- reactant complex of the gas-phase abstraction Ru(cymene)(chd) + OH → Ru(cyclo[CH2CHCHCHCHCH])(cymene) + H2O, doublet; chd: 1,3-cyclohexadiene, cymene: p-cymene: r2SCAN-D4//ωB97X-D3(BJ) (remark: not checked against measurements) enthalpy relative to the separated reactants at 298 K -160.6 kJ/mol
- amorphous In-Ga-Zn oxide (In:Ga:Zn = 3:2:1), O atom (bonded to 3 In and 1 Ga; 2.74 Å from the defect) at an O vacancy holding one H (charge +1; as H on metal; the missing O was bonded to 3 In and 1 Ga; nearest metals In at 2.1 Å, In at 2.3 Å, In at 2.3 Å, Ga at 2.4 Å and Ga at 3.7 Å): LAK on r2SCAN geometries (remark: such values missed their lab check; a learned potential made the glass) ¹⁷O quadrupolar coupling constant C_Q -1.53 MHz
- aqueous Ga-O scission with HF2⁻ as the etching species (Ga(OH)2(H2O)-OGa(OH)2(H2O) cluster for Ga2O3), extra explicit waters: 3, etchant: 1 M, path: new group binds to the metal first: PBE0-D3(BJ)/SMD//B3LYP-D4 (remark: this method missed its lab check; includes the metal's uptake of water; the metal may hold too few waters; forms with a further bridge, which can be much lower, were left out) free energy of the pre-reaction complex with respect to the isolated reactants at 25 °C 1.3 kJ/mol, Gibbs free energy of the first transition state (Ga-F bond formation) relative to the separated reactants at 25 °C 11.9 kJ/mol
- wurtzite AlN, substitutional arsenic impurity at the nitrogen site, total magnetization (μB): 1 for q = +1, 0 for q = 0: HSE06 hybrid DFT (+1/0) donor level above the valence band 1.24 eV, (+1/0) donor level below the conduction band 4.35 eV